At the GGA-PBE level, Al incorporated on the Zn sublattice (site 2 of 2) in 4H-ZnS (doped with 25% aluminum) shows a unit-cell parameter a of 3.947 Å, a c of 12.22 Å, a mean dopant–neighbour distance over the 4 closest atoms of 2.344 Å and a per-atom volume change ΔV/V_0 of 2.162 %. According to r2SCAN meta-GGA, a (100)-oriented surface of AlB2N2P (Imm2) (4.0-Å-thick slab) (remark: doubtful: it includes the strain energy of another functional's geometry) has a surface energy σ of 1.12 J/m2. According to GGA-PBE, a (010) film of Ba2AlSb (about 10 Å thick (on the ordered crystal's own axes)) has a unit-cell parameter a of 4.573 Å, a length of lattice vector b of 12.64 Å, a mean nearest-neighbor separation of 3.162 Å and a vertical height h between the lowest and highest atoms of 8.013 Å. According to GGA-PBEsol, Mg3ZnSe3S (Amm2) has a computed band-gap energy of 1.27 eV. According to r2SCAN meta-GGA, the neutral La vacancy in La2Ti2O7 pyrochlore (44-atom simulation cell) (remark: doubtful: the moment doesn't fit the electron count, so bands are partly filled on this k-mesh) has a net spin magnetic moment per cell of 2.892 Bohr magnetons and a highest spin moment of any atom of 0.498 Bohr magnetons. According to PET-OMat-S (machine-learned potential), Pb6S5Se (C2/m) has a ΔH_f of -0.55 eV/atom. At the PET-OMat-S+D3(BJ) (machine-learned potential) level, ZrSnS4 (P2/m) (remark: without LO-TO splitting) shows a top zone-centre optical mode of 332 cm⁻¹. At the PBE+D3(BJ) level, orthorhombic Cu2GeSe3 shows an electronic density of states near the Fermi level (within about 0.2 eV) of 0.145 states/eV per atom. At the GGA-PBE level, a (001)-oriented surface of Na3HF2 (C2/m) (19.0-Å-thick slab) shows an IP of 4.62 eV. According to r2SCAN meta-GGA, AlGa2As3 (P3m1) has a V/N of 22.8 Å³/atom. According to HSE06@PBE, Pb substituting for Na (11-fold site) in hexagonal Na3Sb (P63/mmc) (1 in 18) has a net spin magnetic moment per cell of 1 Bohr magnetons and a highest spin moment of any atom of 0.118 Bohr magnetons. At the GGA-PBEsol level, a (11-20)-oriented surface of LiBC (P6_3/mmc) (8.2-Å-thick slab) shows an electron affinity of 3.38 eV.